DFT results

DFT-HSE06 gives CsMgBiBr6 (P312, No. 149) a minimum optical phonon frequency ω_min at the Γ point (imaginary modes negative) of 27.48 cm^-1.
DFT-PBEsol gives Mg2PtCu (P4/mmm, No. 123) a K0 of 104 GPa.
DFT-PBEsol predicts that Fe2Zn2Ge (P-3m1, No. 164) has an electronic density of states near the Fermi level (within about 0.2 eV) of 0.602 states/eV per atom, an electron spin polarization in an energy window around EF of -7.45 %, a Voigt–Reuss–Hill shear modulus of 47.62 GPa, an E_VRH of 125.8 GPa, an elastic tensor component C11 of 214.5 GPa and an elastic tensor component C12 of 112.5 GPa.
DFT-r2SCAN gives ZnBeSe2 (I-42d, No. 122) (applied [110]–[001] shear of +1.5%) an ε(0) of 8.7.